First-principles data

compound  system  method  remark  ground-state intrinsic atomic orbital (IAO) charge on the hafnium atom [e]
interface model of monoclinic HfO2(001) on a-SiO2  added Hf atom (bonded to 6 O at 1.98 to 2.22 Å; 1.1 Å into the amorphous SiO2 from the interface) at interstitial Hf (charge 0; 1.1 Å into the amorphous SiO2 from the interface) in a stack  HSE06  one small model of the interface; includes a wider rearrangement of the stack; atoms move off their sites  1.61
amorphous HfO2/amorphous Al2O3 heterostructure  Hf atom (bonded to 5 O at 2.01 to 2.26 Å; 2.0 Å from the defect's centre; 2.1 Å into the amorphous HfO2 from the interface) at an O vacancy (charge +1; spin moment 1 μB; 3.1 Å into the amorphous HfO2 from the interface) in a stack  HSE06  one small model of the interface  1.38
orthorhombic-phase (100) Hf0.5Zr0.5O2 on top of a-SiO2  Hf atom (bonded to 7 O at 2.04 to 2.29 Å; 2.5 Å from the defect's centre; 1.4 Å into the orthorhombic Hf0.5Zr0.5O2 from the interface) at an O vacancy (charge +2; 0.7 Å into the amorphous SiO2 from the interface) in a stack  HSE06  one small model of the interface; the alloy is an ordered stand-in; atoms move off their sites  1.60
HfO2-on-GaAs heterostructure with (110) substrate orientation  Hf atom (bonded to 5 O at 2.01 to 2.35 Å and 2 As at 2.80 to 2.96 Å; 1.1 Å into the amorphous HfO2 from the interface) in a stack  HSE06  one small model of the interface  1.41